Calculated properties

[rev-vdW-DF2] PF3 on RhAl(110) with mixed Al/Rh termination, periodic surface cell of 1.01 square nanometres (remark: not checked against measurements): average binding energy per adsorbate at 1.0 per nm², with negative meaning bound = -1.74 eV, average binding energy per adsorbate at 2.0 per nm², with negative meaning bound = -1.74 eV, average binding energy per adsorbate at 3.0 per nm², with negative meaning bound = -1.76 eV, average binding energy per adsorbate at 4.0 per nm², with negative meaning bound = -1.77 eV, average binding energy per adsorbate at 4.9 per nm², with negative meaning bound = -1.51 eV, average binding energy per adsorbate at 5.9 per nm², with negative meaning bound = -1.20 eV
[RPBE//rev-vdW-DF2] adlayer of tmeda on Co/Si-terminated CoSi2(110), 1.62 nm² cell, tmeda: tetramethylethylenediamine (remark: not checked against measurements): average binding energy per adsorbate at 0.6 per nm², with negative meaning bound = 0.14 eV, average binding energy per adsorbate at 1.2 per nm², with negative meaning bound = 0.37 eV, average binding energy per adsorbate at 1.9 per nm², with negative meaning bound = 0.44 eV, average binding energy per adsorbate at 2.5 per nm², with negative meaning bound = 0.35 eV
[r2SCAN+rVV10//rev-vdW-DF2] C6H6 adlayer on the Mo/Si-terminated (110) surface of tetragonal MoSi2, periodic surface cell of 1.25 square nanometres (remark: not checked against measurements): average binding energy per adsorbate at 0.8 per nm², with negative meaning bound = -0.81 eV, average binding energy per adsorbate at 1.6 per nm², with negative meaning bound = -0.79 eV, average binding energy per adsorbate at 2.4 per nm², with negative meaning bound = -0.75 eV, average binding energy per adsorbate at 3.2 per nm², with negative meaning bound = -0.72 eV
[r2SCAN+rVV10//rev-vdW-DF2] an adlayer of C6H6 on Mo(111), 1.55 nm² cell (remark: not checked against measurements): average binding energy per adsorbate at 0.6 per nm², with negative meaning bound = -2.24 eV, average binding energy per adsorbate at 1.3 per nm², with negative meaning bound = -2.30 eV, average binding energy per adsorbate at 1.9 per nm², with negative meaning bound = -2.36 eV, average binding energy per adsorbate at 2.6 per nm², with negative meaning bound = -1.89 eV
[RPBE//rev-vdW-DF2] NO on CoAl(110) with mixed Al/Co termination, periodic surface cell of 0.91 square nanometres (remark: not checked against measurements; lies above a mixture of thinner and denser layers in rev-vdW-DF2): average binding energy per adsorbate at 11.0 per nm², with negative meaning bound = -1.45 eV, average binding energy per adsorbate at 16.5 per nm², with negative meaning bound = -0.69 eV
[RPBE//rev-vdW-DF2] molecularly adsorbed 1,3-cyclohexadiene on Ir (111), 1.61 nm² cell, chd: 1,3-cyclohexadiene (remark: not checked against measurements; a forced packing, past saturation): average binding energy per adsorbate at 3.1 per nm², with negative meaning bound = 0.09 eV, average binding energy per adsorbate at 5.0 per nm², with negative meaning bound = 1.53 eV
[RPBE//rev-vdW-DF2] cod adlayer on Rh(111), 1.01 nm² cell, cod: 1,5-cyclooctadiene (remark: not checked against measurements; a forced packing, past saturation): average binding energy per adsorbate at 4.0 per nm², with negative meaning bound = 1.22 eV
[optB88-vdW//rev-vdW-DF2] CH3 adsorbed on Ru(10-15), periodic surface cell of 1.35 square nanometres: average binding energy per adsorbate at 0.7 per nm², with negative meaning bound = -2.55 eV, average binding energy per adsorbate at 3.0 per nm², with negative meaning bound = -2.48 eV, average binding energy per adsorbate at 4.4 per nm², with negative meaning bound = -2.32 eV, average binding energy per adsorbate at 5.9 per nm², with negative meaning bound = -2.25 eV, average binding energy per adsorbate at 7.4 per nm², with negative meaning bound = -2.19 eV, average binding energy per adsorbate at 8.9 per nm², with negative meaning bound = -2.08 eV
[r2SCAN+rVV10//rev-vdW-DF2] an adlayer of NH3 on Cu(111), 0.9 nm² cell (remark: at best metastable in rev-vdW-DF2): average binding energy per adsorbate at 5.5 per nm², with negative meaning bound = -0.48 eV
[r2SCAN+rVV10//rev-vdW-DF2] CO adlayer on Al-terminated Al3Ta(110), periodic surface cell of 1.4 square nanometres (remark: not checked against measurements; at best metastable in rev-vdW-DF2): average binding energy per adsorbate at 13.6 per nm², with negative meaning bound = -0.66 eV
[rev-vdW-DF2] CO adsorbed on Ni(111), periodic surface cell of 0.85 square nanometres (remark: not checked against measurements): average binding energy per adsorbate at 1.2 per nm², with negative meaning bound = -2.01 eV, average binding energy per adsorbate at 4.7 per nm², with negative meaning bound = -2.00 eV, average binding energy per adsorbate at 7.1 per nm², with negative meaning bound = -1.99 eV, average binding energy per adsorbate at 9.4 per nm², with negative meaning bound = -1.98 eV, average binding energy per adsorbate at 11.8 per nm², with negative meaning bound = -1.78 eV, average binding energy per adsorbate at 14.2 per nm², with negative meaning bound = -1.57 eV
[RPBE//rev-vdW-DF2] CO on NiAl(110) with mixed Al/Ni termination, periodic surface cell of 0.94 square nanometres (remark: not checked against measurements; a forced packing, past saturation; lies above a mixture of thinner and denser layers in rev-vdW-DF2): average binding energy per adsorbate at 13.8 per nm², with negative meaning bound = -0.14 eV
[RPBE//rev-vdW-DF2] NO on HfN(100) with mixed Hf/N termination, periodic surface cell of 1.03 square nanometres (remark: not checked against measurements; the surface itself rearranges; the program warned about an electronic state; may be far too high, as forms that rebuild the surface were set aside): average binding energy per adsorbate at 8.8 per nm², with negative meaning bound = -1.57 eV
[RPBE//rev-vdW-DF2] adlayer of cod on Si-terminated PtSi(011) (axes b < a < c), 1.58 nm² cell, cod: 1,5-cyclooctadiene (remark: not checked against measurements): average binding energy per adsorbate at 0.6 per nm², with negative meaning bound = -0.98 eV, average binding energy per adsorbate at 1.9 per nm², with negative meaning bound = -0.89 eV, average binding energy per adsorbate at 2.5 per nm², with negative meaning bound = -0.86 eV, average binding energy per adsorbate at 3.2 per nm², with negative meaning bound = -0.07 eV
[optB88-vdW//rev-vdW-DF2] adlayer of NO on the Si termination of C54-structured TiSi2(111), periodic surface cell of 1.36 square nanometres (remark: not checked against measurements; the surface itself rearranges; the program warned about an electronic state): average binding energy per adsorbate at 13.2 per nm², with negative meaning bound = -1.99 eV
[r2SCAN+rVV10//rev-vdW-DF2] PF3 on RuAl(110) with mixed Al/Ru termination, periodic surface cell of 1.01 square nanometres (remark: not checked against measurements; the slab's lower magnetic state isn't used): average binding energy per adsorbate at 1.0 per nm², with negative meaning bound = -2.42 eV, average binding energy per adsorbate at 2.0 per nm², with negative meaning bound = -2.48 eV, average binding energy per adsorbate at 3.0 per nm², with negative meaning bound = -2.50 eV, average binding energy per adsorbate at 3.9 per nm², with negative meaning bound = -2.51 eV, average binding energy per adsorbate at 4.9 per nm², with negative meaning bound = -2.40 eV, average binding energy per adsorbate at 5.9 per nm², with negative meaning bound = -2.19 eV